Computed values

## H/Ge(111) at a coverage of one H on every top-layer Ge atom, etch step (*Ge)GeH2F + HF(g) + H2O(g) → *GeH + GeH2F2(g) + H2O(g) (HF breaking the last Ge-Ge back bond, with H2O as the proton's relay), 1.25 nm² surface cell
HSE06-D3(BJ)//r2SCAN+rVV10 results
remark: its k-points omit Γ, so the gap may be too wide; the saddle covers only part of the step
calculated gap between the highest occupied and lowest unoccupied levels of the thin slab at the TS, including surface states: 1.77 eV

## H/Si(110) at a coverage of one H on every top-layer Si atom, etch step (*Si)(*SiH)2Si• + FNO(g) → (*Si)(*SiH)2SiF + NO(g) (the dangling bond taking F from FNO), 1.25 nm² surface cell
HSE06-D3(BJ)//r2SCAN+rVV10 results
remark: its k-points omit Γ, so the gap may be too wide; other bonds change too
calculated gap between the highest occupied and lowest unoccupied levels of the thin slab at the TS, including surface states: 2.07 eV

## OH/H-terminated Si₀.₅Ge₀.₅(100) (OH on Si and H on Ge in each dimer, alternating sides of the row), etch step (*GeH)(*Si)2Si(OH) + H2O(g) + H2O(g) → (*GeH)(*Si)Si(OH)2 + *SiH + H2O(g) (H2O breaking the Si-Si back bond, with a second H2O as the proton's relay), reacting Si initially bonded to O (1.66 Å), Si (2.35 Å), Si (2.36 Å) and Ge (2.47 Å), breaking the 2.36 Å bond, cell area 1.22 nm²
r2SCAN+rVV10 results
remark: its k-points omit Γ, so the gap may be too wide; one random arrangement of the alloy
calculated initial thin-slab band gap including surface states: 1.49 eV
calculated gap between the highest occupied and lowest unoccupied levels of the thin slab at the TS, including surface states: 1.35 eV
calculated electronic gap of the thin product slab (surface states included, no gas-phase products present): 1.65 eV

## (110) face of In₀.₅Ga₀.₅As with no preadsorbed species, etch step ClF3(g) → ClF (near the surface, with no covalent bond to it) + F (on 1 As) + F (on 1 In) (ClF3 breaking its Cl-F bond), 1.46 nm² surface cell
HSE06-D3(BJ)//r2SCAN+rVV10 results
remark: its k-points omit Γ, so the gap may be too wide; the alloy is an ordered stand-in
calculated initial thin-slab band gap including surface states: 1.97 eV
slab valence band maximum (VBM) including surface states, relative to vacuum, before reaction: -5.54 eV
energy of the lowest unoccupied state of the initial slab, referenced to vacuum: -3.57 eV

## β-Si3N4(0001) with 6.0 F and 6.0 NH per nm², etch step (*N)2(*NH)SiF + COF2(g) → (*N)2SiF2 + *NH(COF) (COF2 breaking the Si-N back bond (to *NH)), 1.50 nm² cell
HSE06-D3(BJ)//r2SCAN+rVV10 results
remark: one edge is a state of the slab's back
calculated initial thin-slab band gap including surface states: 4.98 eV
slab valence band maximum (VBM) including surface states, relative to vacuum, before reaction: -6.93 eV
energy of the lowest unoccupied state of the initial slab, referenced to vacuum: -1.95 eV
calculated gap between the highest occupied and lowest unoccupied levels of the thin slab at the TS, including surface states: 4.97 eV
calculated post-reaction thin-slab bandgap (products adsorbed, surface states included): 4.98 eV

## α-cristobalite SiO₂(101) surface with 4.9 single silanols/nm², etch step (*NH)SiF(CH3)2 + H2O(g) → *NH2 + SiF(CH3)2(OH)(g) (H2O breaking the last Si-N back bond), 1.63 nm² surface cell
HSE06-D3(BJ)//r2SCAN+rVV10 results
calculated initial thin-slab band gap including surface states: 6.88 eV
slab valence band maximum (VBM) including surface states, relative to vacuum, before reaction: -7.91 eV
energy of the lowest unoccupied state of the initial slab, referenced to vacuum: -1.03 eV
calculated electronic gap of the thin product slab (surface states included, no gas-phase products present): 6.97 eV
highest occupied eigenvalue of the reacted slab, referenced to the vacuum level, with no gas-phase products present: -8.25 eV
lowest unoccupied energy level of the slab relative to vacuum after the reaction step and removal of any gaseous product: -1.29 eV

## fluorinated anatase TiO2(101), with 5.2 terminal F and 5.2 bridging F per nm², etch step *TiF2 + HF(g) → *TiF2-F + H (on 1 O) (HF splitting its H-F bond), 1.16 nm² cell
HSE06-D3(BJ)//r2SCAN+rVV10 results
calculated initial thin-slab band gap including surface states: 4.07 eV
slab valence band maximum (VBM) including surface states, relative to vacuum, before reaction: -10.55 eV
energy of the lowest unoccupied state of the initial slab, referenced to vacuum: -6.48 eV
calculated gap between the highest occupied and lowest unoccupied levels of the thin slab at the TS, including surface states: 4.06 eV
calculated post-reaction thin-slab bandgap (products adsorbed, surface states included): 4.06 eV

## bare AlN (101̄0) surface, reaction SiH2Cl2(g) → SiH2Cl* + Cl* (dissociative adsorption; SiH2Cl goes to the N atom and Cl to the Al atom) at two bonded surface atoms (bare Al and bare N), 1.23 nm² supercell
HSE06-D3(BJ)//r2SCAN+rVV10 results
remark: its k-points omit Γ, so the gap may be too wide
calculated band gap of the thin slab before the reaction step (surface states included): 4.17 eV
highest occupied orbital energy E_HOMO of the unreacted slab (vacuum level at zero): -6.33 eV
E_LUMO of the slab vs. vacuum (before the step): -2.16 eV

## hydroxylated monoclinic ZrO2(-111), with 2.3 terminal OH, 2.3 bridging OH and 2.3 H2O per nm², etch step *Zr + *OH + HI(g) → *Zr-I + H2O(g) (HI turning OH into H2O), 1.33 nm² cell
HSE06-D3(BJ)//r2SCAN+rVV10 results
calculated initial thin-slab band gap including surface states: 5.58 eV
slab valence band maximum (VBM) including surface states, relative to vacuum, before reaction: -7.37 eV
energy of the lowest unoccupied state of the initial slab, referenced to vacuum: -1.79 eV
calculated electronic gap of the thin product slab (surface states included, no gas-phase products present): 4.45 eV
highest occupied eigenvalue of the reacted slab, referenced to the vacuum level, with no gas-phase products present: -6.68 eV
lowest unoccupied energy level of the slab relative to vacuum after the reaction step and removal of any gaseous product: -2.23 eV

## 4H-SiC(0001) with a single hydrogen atom chemisorbed on each first-layer Si atom, etch step (*C)SiH3 + H(g) → *C• + SiH4(g) (H• breaking the last Si-C back bond, from the Si side; once the site has reacted with 2 H2), 0.98 nm² surface cell
r2SCAN+rVV10 results
remark: may include the relief of strain in an etched pit; on the hexagonally stacked one of this polytype's two terraces
calculated electronic gap of the thin product slab (surface states included, no gas-phase products present): 1.45 eV